Compound; Symmetry; Functional; Density of electronic states g(E) within roughly 0.2 eV on either side of the Fermi level [states/eV per atom]; Spin polarization P close to the Fermi level [%]; Maximum local spin moment [μB]
Ho-Ru-Sn compound HoRu2Sn2; I4/mmm; DFT (r2SCAN); 1.359; -60.05; 3.570